Simulation summary

According to B3LYP-D4/C-PCM with no outer waters, the aqueous [CaF(OH)(H2O)6] complex (distorted square antiprismatic, singlet) has a r(Ca–F) of 2.275 Å, a Ca–OH bond length of 2.386 Å, a minimum Ca–O(H2O) bond distance of 2.446 Å and a longest Ca–O(H2O) bond of 2.602 Å.